## SnAl₂ in P6₂22
PET-OMat-S (machine-learned potential) results
lowest zone-center optical phonon frequency (negative if imaginary): 18.59 cm-1

## PtNi₃Al₄ in P4/mmm, +2.4% biaxial strain in the (001) plane, other dimensions held
GGA-PBEsol results
electronic density of states at the Fermi level N(E_F): 0.426 states/eV per atom

## NbHfSTe₃ in P3m1, on the lattice of NbReSTe3
r2SCAN+rVV10 results
avg. NN distance r_NN: 2.696 Å
average Hf-site bond length (6 nearest neighbors): 2.683 Å

## K₂CdZnAs₂ in P6̄m2
GGA-PBEsol results
enthalpy of formation: -0.4 eV/atom

## AuGaBr₄ in C2/m, on the lattice of AuInBr4
PBE+D3(BJ) results
avg. NN distance r_NN: 2.614 Å
average Ga-site bond length (6 nearest neighbors): 2.618 Å

## YGa₂N₃ in P3̄m1
GGA-PBE results
lowest zone-center optical phonon frequency (negative if imaginary): -163.9 cm-1
average ε_∞: 9.870
polarization-averaged long-wavelength refractive index: 3.142

## zinc-blende ZnO
WC results
computed bandgap energy: 0.5 eV
experimental value: band gap 3.27 eV (zinc blende)

## TiMo3N2 in Imm2
DFT-LDA results
density of electronic states g(E) within roughly 0.2 eV on either side of the Fermi level: 0.405 states/eV per atom